{"compound": "W3MoO12", "space_group": "Pmm2", "system": "-4.5% biaxial strain in the (001) plane, other dimensions held", "method": "GGA-PBEsol", "remark": "doubtful", "energy relative to the unstrained structure [meV atom⁻¹]": 97.89}
{"compound": "WMoS2Te2", "space_group": "P-6m2", "system": "-0.8% biaxial strain in the (0001) plane", "method": "r²SCAN+rVV10", "energy relative to the unstrained structure [meV atom⁻¹]": 1.694, "average in-plane stress (σ_xx + σ_yy)/2 (tensile > 0) [GPa]": -1.683}
{"compound": "cubic Y2O3", "space_group": "Ia-3", "system": "-1.5% biaxial strain in the (001) plane", "method": "GGA-PBE", "energy relative to the unstrained structure [meV atom⁻¹]": 4.742, "average in-plane stress (σ_xx + σ_yy)/2 (tensile > 0) [GPa]": -3.288}
{"compound": "wurtzite CdSe", "space_group": "P63mc", "system": "-1.5% uniaxial strain along [11-20]", "method": "Stillinger-Weber (force field)", "energy relative to the unstrained structure [meV atom⁻¹]": 1.610, "uniaxial stress (+ tensile, − compressive) [GPa]": -1.247}
{"compound": "ZnK4P2", "space_group": "C2221", "system": "+4.5% biaxial strain in the (001) plane", "method": "GGA-PBEsol", "energy relative to the unstrained structure [meV atom⁻¹]": 12.57, "average in-plane stress (σ_xx + σ_yy)/2 (tensile > 0) [GPa]": 1.567}
{"compound": "HfGeSi4N8", "space_group": "Pm", "system": "+2.25% uniaxial strain along [010], other dimensions held", "method": "MACE-MPA-0 (machine-learned potential)", "energy relative to the unstrained structure [meV atom⁻¹]": 6.852, "uniaxial stress (+ tensile, − compressive) [GPa]": 7.971}
{"compound": "orthorhombic perovskite NbRbO3", "system": "-2.4% uniaxial strain along [001]", "method": "rev-vdW-DF2", "energy relative to the unstrained structure [meV atom⁻¹]": 3.282, "uniaxial stress (+ tensile, − compressive) [GPa]": -3.339}
{"compound": "vacancy-ordered double perovskite Cs2TeI6", "system": "+1.2% shear strain between [110] and [001]", "method": "GGA-PBEsol", "energy relative to the unstrained structure [meV atom⁻¹]": 0.148, "shear stress component [GPa]": 0.092}